Formula, Symmetry, Theory, Remark, Enthalpy of mixing ΔH_mix from the Pmm2 end members CdHg3STe3 and CdZn3STe3 [meV atom⁻¹]
Cd2Zn3Hg3S2Te6, C2, PBEsol+D3, doubtful: it includes the strain energy of another functional's geometry, -1.824